Within r²SCAN+rVV10, hexagonal Y6Cu2Ag (#189) is found to have a formation energy per atom of -0.13 eV atom⁻¹. Within r2SCAN, Sr2Sc2O5 (C2/m) is found to have a formation energy per atom of -3.41 eV atom⁻¹. Within r2SCAN, cubic GdHfRh2 (#225) is found to have a formation energy per atom of -0.76 eV atom⁻¹. orthorhombic K2CuCl3 (#62) was studied in r2SCAN, where its formation energy per atom equals -1.70 eV atom⁻¹. tetragonal LaCr4Al8 (#139) was studied in r2SCAN, where its formation energy per atom equals -0.29 eV atom⁻¹. trigonal Ba6PtTi5O18 (#156) was studied in HSEsol, where its formation energy per atom equals -3.07 eV atom⁻¹. rhombohedral CaSnF6 (#148) was studied in r²SCAN+rVV10, where its formation energy per atom equals -3.35 eV atom⁻¹. Within r²SCAN+rVV10, tetragonal ZrTaN2 (#123) is found to have a formation energy per atom of -1.52 eV atom⁻¹. Ba(SCN)2 (C2/c) was studied in r2SCAN, where its formation energy per atom equals -0.59 eV atom⁻¹. Within r²SCANh, tetragonal Mg15Zn16SnS32 (#119) is found to have a formation energy per atom of -1.27 eV atom⁻¹. TbPt2In (Pnma) was studied in r2SCAN, where its formation energy per atom equals -1.02 eV atom⁻¹. Within r²SCAN+rVV10, tetragonal Ag2BeSnS4 (#82) is found to have a formation energy per atom of -0.54 eV atom⁻¹. Within r²SCAN+rVV10, orthorhombic PaMnSi2 (#62) is found to have a formation energy per atom of -0.55 eV atom⁻¹. Within r²SCAN+rVV10, cubic LiCe3Se4 (#221) is found to have a formation energy per atom of -2.03 eV atom⁻¹. Ti9C2N4 (P-3c1) was studied in PBEsol, where its formation energy per atom equals -1.34 eV atom⁻¹. arsenopyrite-type RuSbTe (P21/c) was studied in r²SCAN+rVV10, where its formation energy per atom equals -0.38 eV atom⁻¹.